Compound & System & Theory & Remark & Thermochemical onset at 0 K [eV] \\
\hline
reaction Mo(O)HCl(g) + e⁻ → Mo(O)H⁻(g) + Cl(g) & - & PBE0-D3(BJ)//ωB97X-D3(BJ) & not checked against measurements; a ground state's spin is unsure & 3.43 \\
gas-phase dissociative electron attachment e⁻ + Ti(NMe2)(OH) → Ti(NMe2)⁻ + OH & - & B2GP-PLYP-D3(BJ)//ωB97X-D3(BJ) & not checked against measurements & 4.63 \\
gas-phase dissociative electron attachment e⁻ + SnHMe → SnMe + H⁻ & - & CCSD(T)//ωB97X-D3(BJ) & not checked against measurements & 1.88 \\
gas-phase electron-impact dissociative ionization SnH$_2$(SiH$_3$) + e⁻ → SiH$_3$⁺ + SnH$_2$ + 2e⁻ & - & ωB97M-V//ωB97X-D3(BJ) & not checked against measurements & 9.72 \\
gas-phase dissociative electron attachment e⁻ + Se(tBu)Cl → SeCl + tBu⁻ & - & r2SCAN-D4//ωB97X-D3(BJ) & not checked against measurements & 2.51 \\
gas-phase dissociative electron attachment e⁻ + GeMe2Cl2 → GeMeCl2⁻ + CH3 & - & ωB97M-V//ωB97X-D3(BJ) & not checked against measurements & 0.46 \\
gas-phase ion-pair formation e⁻ + ZnEt(nPr) → ZnEt⁻ + nPr⁺ (rearranged) + e⁻ & - & PBE0-D3(BJ)//ωB97X-D3(BJ) & not checked against measurements & 9.21 \\
gas-phase EI fragmentation pathway SiF$_2$ClBr + e⁻ → SiF$_2$Br + Cl⁺ + 2e⁻ & - & CCSD(T)//ωB97X-D3(BJ) & not checked against measurements & 17.78 \\
the gas-phase dissociative ionization e⁻ + BH2(tBu) → BH2⁺ + tBu + 2 e⁻ & - & B2GP-PLYP-D3(BJ)//ωB97X-D3(BJ) & not checked against measurements & 12.18 \\
gas-phase EI fragmentation pathway CF$_3$CH$_2$OH + e⁻ → OCH$_2$CF$_3$ + H⁺ + 2e⁻ & parent molecule: 2,2,2-trifluoroethanol & PBE0-D3(BJ)//ωB97X-D3(BJ) & - & 17.95 \\
gas-phase ion-pair formation e⁻ + ZnMe2(SMe2) → ZnMe(SMe2)⁺ + CH3⁻ + e⁻ & - & B2GP-PLYP-D3(BJ)//ωB97X-D3(BJ) & not checked against measurements & 8.07 \\
gas-phase ion-pair dissociation e⁻ + BH$_2$(NCO) → BH(NCO)⁺ + H⁻ + e⁻ & - & r2SCAN-D4//ωB97X-D3(BJ) & not checked against measurements & 10.64 \\
the gas-phase dissociative ionization e⁻ + AlCl(AsH3) → AlCl⁺ + AsH3 + 2 e⁻ & - & B2GP-PLYP-D3(BJ)//ωB97X-D3(BJ) & not checked against measurements & 9.25 \\
the gas-phase ion-pair formation e⁻ + InHMeCl → InHCl⁺ + CH3⁻ + e⁻ & - & CCSD(T)//ωB97X-D3(BJ) & not checked against measurements & 10.04 \\
the gas-phase dissociative electron attachment e⁻ + HfCl(OMe)3 → Hf(OMe)3⁻ + Cl & - & B2GP-PLYP-D3(BJ)//ωB97X-D3(BJ) & not checked against measurements & 5.07 \\
gas-phase electron-impact dissociative ionization e + AlH$_2$F → AlH$_2$⁺ + F + 2e & - & r2SCAN-D4//ωB97X-D3(BJ) & not checked against measurements & 13.93 \\
gas-phase ion-pair formation e⁻ + Hf(NMe2)(OMe) → Hf(OMe)⁺ + NMe2⁻ + e⁻ & - & ωB97M-V//ωB97X-D3(BJ) & not checked against measurements & 9.45 \\
reaction CHF$_2$I(g) + e⁻ → CF$_2$I⁻(g) + H(g) & - & CCSD(T)//ωB97X-D3(BJ) & not checked against measurements & 1.69 \\
Os⁺ + S⁻ ion-pair channel in gas-phase electron–OsS collisions & - & CCSD(T)//ωB97X-D3(BJ) & not checked against measurements; includes a large, rough spin-orbit shift & 10.21 \\
gas-phase ion-pair dissociation e⁻ + MoCl(OH) → Mo(OH)⁺ + Cl⁻ + e⁻ & - & B2GP-PLYP-D3(BJ)//ωB97X-D3(BJ) & not checked against measurements & 8.23 \\
gas-phase EI fragmentation pathway Nb(O)H$_2$ + e⁻ → Nb(O)H + H⁺ + 2e⁻ & - & CCSD(T)//ωB97X-D3(BJ) & not checked against measurements; some of this molecule's thresholds have a large triples correction & 16.52 \\
the gas-phase dissociative ionization e⁻ + OsF2 → OsF⁺ + F + 2 e⁻ & - & ωB97M-V//ωB97X-D3(BJ) & not checked against measurements & 14.08 \\
the gas-phase ion-pair formation e⁻ + Ir(EtCp)(C2H4) → Ir(C2H4)⁺ + EtCp⁻ + e⁻ & - & r2SCAN-D4//ωB97X-D3(BJ) & not checked against measurements & 9.88 \\
the gas-phase dissociative electron attachment e⁻ + SiHF3 → SiHF2⁻ + F & - & PBE0-D3(BJ)//ωB97X-D3(BJ) & not checked against measurements & 5.11 \\
reaction SiHClI$_2$(g) + e⁻ → SiClI$_2$⁻(g) + H(g) & - & ωB97M-V//ωB97X-D3(BJ) & not checked against measurements & 0.39 \\
electron-impact cracking of C$_2$F$_3$Br gas to CFBr⁺ + CF$_2$ + 2e⁻ & parent molecule: bromotrifluoroethylene & ωB97M-V//ωB97X-D3(BJ) & - & 13.35 \\
gas-phase dissociative ionization e⁻ + Zr(NH2)2(NMe2)2 → Zr(NH2)(NMe2)2⁺ + NH2 + 2 e⁻ & - & ωB97M-V//ωB97X-D3(BJ) & not checked against measurements & 9.62 \\
gas-phase ion-pair formation e⁻ + BH3(OMe2) → BH2(OMe2)⁺ + H⁻ + e⁻ & - & r2SCAN-D4//ωB97X-D3(BJ) & not checked against measurements & 8.66 \\
the gas-phase ion-pair formation e⁻ + GeCl2(C2H4) → GeCl2⁻ + C2H4⁺ + e⁻ & - & CCSD(T)//ωB97X-D3(BJ) & not checked against measurements & 9.25 \\
gas-phase DEA reaction CoH$_2$ + e⁻ → CoH + H⁻ & - & r2SCAN-D4//ωB97X-D3(BJ) & not checked against measurements & 1.58 \\
the gas-phase ion-pair formation e⁻ + iPrCp → C8H10⁺ (SMILES CC(C)C1=CC=C[C]1) (rearranged) + H⁻ + e⁻ & parent molecule: isopropylcyclopentadienyl radical & r2SCAN-D4//ωB97X-D3(BJ) & not checked against measurements & 11.15 \\
the gas-phase dissociative electron attachment e⁻ + IrI(CO) → Ir(CO) + I⁻ & - & CCSD(T)//ωB97X-D3(BJ) & not checked against measurements; a ground state's spin is unsure & -0.76 \\